DFT results

LDA+SOC run on Hf3TiRh2 [P4mm] finished: density of states within about 0.2 eV of the Fermi level = 0.725 states/eV per atom
DFT (LDA) run on Au2CdGeSe2Te2 [Fmm2], on the lattice of Ag2CdGeSe2Te2 finished: density of states within about 0.2 eV of the Fermi level = 0.163 states/eV per atom
DFT (r2SCAN) run on VSb2 [I4/mcm] finished: density of states within about 0.2 eV of the Fermi level = 0.715 states/eV per atom
MS-PBEl run on LaAuGa2 [R-3m], under biaxial strain of +3% in the (0001) plane, other dimensions fixed finished: density of states within about 0.2 eV of the Fermi level = 0.442 states/eV per atom, mean Fermi velocity = 5.912 10⁵ m/s, energy relative to the unstrained cell = 26.26 meV/atom, mean in-plane stress, positive in tension = 6.012 GPa
hybrid DFT (HSE06) run on Y3Ni2Au [P4/mmm] finished: density of states within about 0.2 eV of the Fermi level = 0.534 states/eV per atom, shear modulus (Hill average) = 32.68 GPa, Young's modulus (Hill average) = 87.17 GPa, elastic constant C11 = 132.8 GPa, elastic constant C12 = 65.20 GPa, elastic constant C13 = 59.57 GPa
WC run on CuO [P42/mmc], -2.4% uniaxial strain along [100], other dimensions held finished: density of states within about 0.2 eV of the Fermi level = 0.545 states/eV per atom, mean Fermi velocity = 3.014 10⁵ m/s, energy relative to the unstrained cell = 4.711 meV/atom, uniaxial stress, positive in tension = -5.802 GPa
GAM run on YInH6 [R-3m] finished: density of states within about 0.2 eV of the Fermi level = 0.100 states/eV per atom
DFT (LDA) run on BaN2 [I4/mmm] finished: density of states within about 0.2 eV of the Fermi level = 0.546 states/eV per atom, mean Fermi velocity = 5.768 10⁵ m/s
AM05 run on ZrNb [Fd-3m] finished: density of states within about 0.2 eV of the Fermi level = 1.694 states/eV per atom, mean Fermi velocity = 4.215 10⁵ m/s
sX-LDA run on Mo3IrRuAl3 [P3m1] finished: density of states within about 0.2 eV of the Fermi level = 0.363 states/eV per atom
DFT (LDA) run on IrPt7 [Fm-3m] finished: density of states within about 0.2 eV of the Fermi level = 1.731 states/eV per atom
TM run on MgLaPdAg [R3m] finished: density of states within about 0.2 eV of the Fermi level = 0.598 states/eV per atom, mean Fermi velocity = 5.018 10⁵ m/s
AM05 run on Hf2Cr3Mn [R-3m] finished: density of states within about 0.2 eV of the Fermi level = 0.710 states/eV per atom
DFT (r2SCAN) run on LaSc3S4 [Pm-3m], biaxially strained by -0.75% in the (001) plane finished: density of states within about 0.2 eV of the Fermi level = 0.562 states/eV per atom, energy relative to the unstrained cell = 1.745 meV/atom, mean in-plane stress, positive in tension = -1.920 GPa
LDA (VWN) run on Hf2Ru [I4/mmm] finished: density of states within about 0.2 eV of the Fermi level = 1.032 states/eV per atom, mean Fermi velocity = 3.261 10⁵ m/s
LDA (VWN) run on Cu3Sn [P63/mmc], +1.5% biaxial strain in the (11-20) plane (remark: doubtful) finished: density of states within about 0.2 eV of the Fermi level = 0.285 states/eV per atom
hybrid DFT (HSE06) run on Zr3V3SiAs2 [P-62m], cell parameters taken from Zr3Ti3SiAs2 finished: density of states within about 0.2 eV of the Fermi level = 0.233 states/eV per atom, spin polarisation near the Fermi level = -94.62 %, largest spin moment on one atom = 2.009 μB
vdW-DF2 run on NbTaMo4 [Cmmm], shear strain of +3% between the [100] and [001] directions finished: density of states within about 0.2 eV of the Fermi level = 0.489 states/eV per atom, energy relative to the unstrained cell = 6.033 meV/atom, shear stress = 3.638 GPa
MS1 run on Ti3S [R-3c] finished: density of states within about 0.2 eV of the Fermi level = 0.938 states/eV per atom
HSE12s run on MgZr2Sn [P4/mmm] finished: density of states within about 0.2 eV of the Fermi level = 0.681 states/eV per atom, mean Fermi velocity = 4.375 10⁵ m/s
rSCAN run on Ti3B4 [Immm] finished: density of states within about 0.2 eV of the Fermi level = 0.316 states/eV per atom
DFT (r2SCAN) run on ZrTa5 [Cmmm] finished: density of states within about 0.2 eV of the Fermi level = 1.435 states/eV per atom, Drude plasma energy (mean over directions) = 6.112 eV, resistivity times mean free path, ρλ (mean over directions) = 6.030 10⁻¹⁶ Ω m²
optB86b-vdW run on tungsten mononitride [P63mc] finished: density of states within about 0.2 eV of the Fermi level = 0.701 states/eV per atom, mean Fermi velocity = 3.880 10⁵ m/s, energy relative to the Cm structure = 297.8 meV/atom
hybrid DFT (HSE06) run on TiHfGaAl [Pmmm] finished: density of states within about 0.2 eV of the Fermi level = 0.500 states/eV per atom, mean Fermi velocity = 5.749 10⁵ m/s, shear modulus (Hill average) = 78.14 GPa, Young's modulus (Hill average) = 192.5 GPa, Poisson's ratio (Hill average) = 0.232, longitudinal speed of sound in a polycrystal = 5.354 km/s
DFT (LDA) run on Rh2AlSi2 [P-3m1] finished: density of states within about 0.2 eV of the Fermi level = 0.222 states/eV per atom
r2SCAN+rVV10 run on W2Cr3Fe [Amm2], cell parameters taken from W2Cr3Mo finished: density of states within about 0.2 eV of the Fermi level = 0.713 states/eV per atom, spin polarisation near the Fermi level = 31.28 %, largest spin moment on one atom = 2.516 μB
r2SCAN+D3(BJ)-ATM run on TiMo7 [P4/mmm] finished: density of states within about 0.2 eV of the Fermi level = 0.490 states/eV per atom
HISS run on Zr2AuZn [P4/mmm] finished: density of states within about 0.2 eV of the Fermi level = 0.717 states/eV per atom, mean Fermi velocity = 4.433 10⁵ m/s
DFT (r2SCAN) run on Ba2Al3Ge [P-6m2] finished: density of states within about 0.2 eV of the Fermi level = 0.588 states/eV per atom, Drude plasma energy (mean over directions) = 2.983 eV, Drude plasma energy (in the basal plane) = 3.554 eV, Drude plasma energy (along c) = 1.199 eV, resistivity times mean free path, ρλ (mean over directions) = 24.31 10⁻¹⁶ Ω m², resistivity times mean free path, ρλ (in the basal plane) = 17.28 10⁻¹⁶ Ω m²
r2SCAN+SOC run on Ba2Rh2Zn [R-3m], -2.4% biaxial strain in the (0001) plane finished: density of states within about 0.2 eV of the Fermi level = 0.951 states/eV per atom
r2SCAN+SOC run on Cu3MoAs2 [P-4m2] finished: density of states within about 0.2 eV of the Fermi level = 0.302 states/eV per atom
HISS run on cubic Laves phase MgZn2 finished: density of states within about 0.2 eV of the Fermi level = 0.193 states/eV per atom